V₃MoO₆ [#146], start: r²SCAN+U by spin-polarised G0W0@r2SCAN+U -> E(lowest empty d) − E_CBM (G0W0, r2SCAN+U starting point) 0.00 eV